a calculation of the electrons' pair interaction (RPA screening on LDA's bands, with Morel-Anderson retardation) predicts that LaMgNi4 (F-43m) has a renormalised Coulomb pseudopotential (phonon energy 25 meV) of 0.12.